formula  space group  case  method  remark  valence band maximum below the vacuum level [eV]
La2NiZnO6 (11-20) surface  R-3  film 5.5 angstroms in thickness  DFT-LDA  -  6.27
Sb6SeTe8  C2/m  isolated sheet, 2-layer stack  rev-vdW-DF2  -  4.93
Pt3Sn2SeS9  Cm  sheet, 1 layer  rev-vdW-DF2  doubtful  5.96
Ti2GeO6  C2/c  (010) surface, 12.3 Å film  SG4  -  6.35